Computed values

With r²SCAN, we obtain for the (101) surface of Zr2Ti2C3 (#12) an E_surf of 1.99 J/m2. With r²SCAN, we obtain for the (112) surface of scheelite-type CaZnF4 an E_surf of 0.62 J/m2. With r²SCAN, we obtain for the (011) surface of Mg2GeSiN4 (Pc) (remark: may be polar) an E_surf of 2.16 J/m2. Calculations on the (170) surface of YCu2Sb2 (#63) with r2SCAN+rVV10 yield an E_surf of 1.02 J/m2.